Simulation summary

We ran DFT-r2SCAN on beta-Ag2CO3 and found that its stiffness coefficient c11 is 147 GPa, its stiffness coefficient c12 is 112 GPa, its stiffness coefficient c13 is 47.0 GPa, its stiffness coefficient c33 is 52.3 GPa, its stiffness coefficient c44 is 0.5 GPa and its stiffness coefficient c15 is 4.5 GPa.